ordered AlSb₀.₅P₀.₅ (No. 115)
functional: r²SCAN
ε_static (point-charge screening): 10.8

ScVB₄ (No. 191)
functional: r²SCAN
net magnetic moment μ: 0.00 Bohr magnetons per atom

Sc₂Co₁₂Ge₇ (No. 174)
functional: r²SCAN
formation enthalpy: -0.19 eV/atom

ordered ZnSe₀.₂S₀.₈ (No. 82)
functional: HSE06
theoretical band gap Eg: 3.15 eV

Cd₂ZnS₃ (No. 44), N_S
functional: the study of a defect (r²SCAN, against HSE06's band edges)
E_form (mid-gap Fermi level, growth conditions favoring the defect): 2.70 eV

BiO₂ (No. 15), (100) facet
functional: r²SCAN
surface energy per unit area: 0.67 J m-2

Er₂CI₂ (No. 164)
functional: HSE06
remark: 4f levels left out
theoretical band gap Eg: 1.14 eV

Hf3N (R-3c)
functional: r²SCAN+rVV10
elongation of the equilibrium crystal habit: 1.06
equilibrium crystal shape (ECS) flatness: 1
mean surface energy of the equilibrium morphology: 2.409 J m-2
energy of formation for a particle 5 nanometres in size: -0.743 eV/atom
equilibrium morphology sphericity: 0.95